Co substituting for In (Co_In) in In2Te2Se [Cc, monoclinic] (site 4a at 0.05 0.26 0.51, in the growth that favours it most) was studied in r2SCAN+rVV10 with HSE06 band edges, where its defect formation energy ΔHD,q (q = +2, EF = EV) equals 1.47 eV, its defect formation energy ΔHD,q (q = +1, EF = EV) equals 1.46 eV, its defect formation energy ΔHD,q (q = 0, EF = EV) equals 1.22 eV, its defect formation energy ΔHD,q (q = -1, EF = EV) equals 1.58 eV and its defect formation energy ΔHD,q (q = -2, EF = EV) equals 3.37 eV.
La on Ca's site in CaZnOS [P63mc] (in the growth that favours it most) was studied in r2SCAN with HSE06 band edges (remark: further charges may be stable), where its defect formation energy ΔHD,q (q = +1, EF = EV) equals -2.03 eV and its defect formation energy ΔHD,q (q = -1, EF = EV) equals 5.85 eV.
Within r2SCAN+rVV10 with HSE06 band edges, P vacancy in Zn2P2S6 [C2/m] (in the growth that favours it most) is found to have a defect formation energy ΔHD,q (q = -3, EF = EV) of 8.42 eV.
Tb substituting for La (Tb_La) in rocksalt lanthanum phosphide (in the growth that favours it most) was studied in r2SCAN+rVV10 with HSE06 band edges, where its defect formation energy ΔHD,q (q = 0, EF = EV) equals 0.24 eV.